Simulation summary

r2SCAN+rVV10 predicts that UGa2InCl8 in P2/m, #10 has a U–Cl nearest-neighbor distance of 2.50 Å, a Ga–Cl nearest-neighbor distance of 2.59 Å and an In–Cl nearest-neighbor distance of 3.04 Å. r²SCAN predicts that Ni2CoGeH in P4/mmm, #123 has a Ni–H nearest-neighbor distance of 1.78 Å, a Co–H nearest-neighbor distance of 1.83 Å and a Co–Ge nearest-neighbor distance of 2.51 Å. r2SCAN+U gives CuAtO4H in Pnma, #62 an O–H nearest-neighbor distance of 0.99 Å, an At–O nearest-neighbor distance of 1.93 Å and a Cu–O nearest-neighbor distance of 1.95 Å. r²SCAN gives Fe2ScBC in Cmcm, #63 a Fe–C nearest-neighbor distance of 1.80 Å, a Fe–B nearest-neighbor distance of 2.14 Å and a Sc–C nearest-neighbor distance of 2.34 Å. r2SCAN+rVV10 predicts that FrLi2Te2 in P4/nmm has a Li–Te nearest-neighbor distance of 2.85 Å and a Fr–Li nearest-neighbor distance of 3.78 Å. r²SCAN predicts that Mg6SrGe2 in P4/mmm, #123 has a shortest Ge–Ge distance of 2.64 Å, a Mg–Ge nearest-neighbor distance of 2.75 Å, a shortest Mg–Mg distance of 3.16 Å and a Sr–Ge nearest-neighbor distance of 3.42 Å. r2SCAN+U gives PuAg2CsBr6 in P-1, #2 an Ag–Br nearest-neighbor distance of 2.63 Å, a Pu–Br nearest-neighbor distance of 2.89 Å and a Cs–Br nearest-neighbor distance of 3.71 Å. r²SCAN gives GaIn2Zn in R3m, #160 a Zn–Ga nearest-neighbor distance of 2.56 Å, a Zn–In nearest-neighbor distance of 2.88 Å and an In–Ga nearest-neighbor distance of 2.94 Å.